{"compound": "CaCu5-type lanthanum pentanickel", "space_group": "P6/mmm", "method": "r2SCAN", "interband imaginary permittivity ε″ at 3 eV": 12, "interband imaginary permittivity ε″ at 5 eV": 7.6}
{"compound": "GaCu2NiLa", "space_group": "Imm2", "method": "r2SCAN", "interband imaginary permittivity ε″ at 0.5 eV": 76, "interband imaginary permittivity ε″ at 0.75 eV": 66, "interband imaginary permittivity ε″ at 1 eV": 43, "interband imaginary permittivity ε″ at 1.25 eV": 32, "interband imaginary permittivity ε″ at 1.5 eV": 22, "interband imaginary permittivity ε″ at 2 eV": 17}
{"compound": "SnIn3Cu", "space_group": "C2/m", "method": "r2SCAN", "interband imaginary permittivity ε″ at 3 eV": 8.1, "interband imaginary permittivity ε″ at 5 eV": 2.6}
{"compound": "Ca4Pd2Zn3", "space_group": "C2/m", "method": "r2SCAN", "interband imaginary permittivity ε″ at 3 eV": 3.7, "interband imaginary permittivity ε″ at 5 eV": 3.9}
{"compound": "Ag6AuIn2", "space_group": "C2/m", "method": "r2SCAN", "interband imaginary permittivity ε″ at 0.5 eV": 116, "interband imaginary permittivity ε″ at 0.75 eV": 39, "interband imaginary permittivity ε″ at 1 eV": 20, "interband imaginary permittivity ε″ at 1.25 eV": 13, "interband imaginary permittivity ε″ at 1.5 eV": 10, "interband imaginary permittivity ε″ at 2 eV": 10}
{"compound": "CsCl-type PdMg", "space_group": "Pm-3m", "method": "r2SCAN", "interband imaginary permittivity ε″ at 0.5 eV": 13, "interband imaginary permittivity ε″ at 0.75 eV": 7.4, "interband imaginary permittivity ε″ at 1 eV": 5.7, "interband imaginary permittivity ε″ at 1.25 eV": 4.8, "interband imaginary permittivity ε″ at 1.5 eV": 4.8, "interband imaginary permittivity ε″ at 2 eV": 7.3}
{"compound": "OsTiSi", "space_group": "Ima2", "method": "r2SCAN", "interband imaginary permittivity ε″ at 0.5 eV": 35, "interband imaginary permittivity ε″ at 0.75 eV": 32, "interband imaginary permittivity ε″ at 1 eV": 26, "interband imaginary permittivity ε″ at 1.25 eV": 22, "interband imaginary permittivity ε″ at 1.5 eV": 22, "interband imaginary permittivity ε″ at 2 eV": 27}
{"compound": "Au2MnIn", "space_group": "Fm-3m", "method": "r2SCAN", "interband imaginary permittivity ε″ at 0.5 eV": 50, "interband imaginary permittivity ε″ at 0.75 eV": 23, "interband imaginary permittivity ε″ at 1 eV": 27, "interband imaginary permittivity ε″ at 1.25 eV": 20, "interband imaginary permittivity ε″ at 1.5 eV": 12, "interband imaginary permittivity ε″ at 2 eV": 13}
{"compound": "RhGe", "space_group": "Pnma", "method": "r2SCAN", "interband imaginary permittivity ε″ at 0.5 eV": 17, "interband imaginary permittivity ε″ at 0.75 eV": 9.5, "interband imaginary permittivity ε″ at 1 eV": 9.0, "interband imaginary permittivity ε″ at 1.25 eV": 10, "interband imaginary permittivity ε″ at 1.5 eV": 12, "interband imaginary permittivity ε″ at 2 eV": 20}
{"compound": "ZrNi2Ge", "space_group": "Cmcm", "method": "r2SCAN", "interband imaginary permittivity ε″ at 3 eV": 15, "interband imaginary permittivity ε″ at 5 eV": 9.3}
{"compound": "AlMg3La4", "space_group": "R-3m", "method": "r2SCAN", "interband imaginary permittivity ε″ at 0.5 eV": 35, "interband imaginary permittivity ε″ at 0.75 eV": 24, "interband imaginary permittivity ε″ at 1 eV": 35, "interband imaginary permittivity ε″ at 1.25 eV": 35, "interband imaginary permittivity ε″ at 1.5 eV": 29, "interband imaginary permittivity ε″ at 2 eV": 21}
{"compound": "Sc2Y2Ge2O", "space_group": "I4/mmm", "method": "r2SCAN", "interband imaginary permittivity ε″ at 3 eV": 9.3, "interband imaginary permittivity ε″ at 5 eV": 7.6}